Compound	Space group	Functional	net magnetic moment μ [Bohr magnetons per atom]
NaMgCoF6	C2	DFT-r2SCAN	0.1